Simulation summary

HSE12s gives HfNi2Si2 in I4/mmm a density of states within about 0.2 eV of the Fermi level of 0.314 states/eV per atom.
r²SCAN gives cubic MgAuAgIn in #216 (keeping the MgIrAgIn lattice) a density of states within about 0.2 eV of the Fermi level of 0.196 states/eV per atom, a mean Fermi velocity of 14.48 10⁵ m/s, a Drude plasma energy (mean over directions) of 7.964 eV and a resistivity times mean free path, ρλ (mean over directions) of 11.56 10⁻¹⁶ Ω m².
SG4 predicts that tetragonal Mg2Sc2Cu3Zn in #115 (keeping the Mg2Sc2Au3Zn lattice) has a density of states within about 0.2 eV of the Fermi level of 0.691 states/eV per atom.
LDA predicts that rhombohedral AgB in #166 has a density of states within about 0.2 eV of the Fermi level of 0.284 states/eV per atom.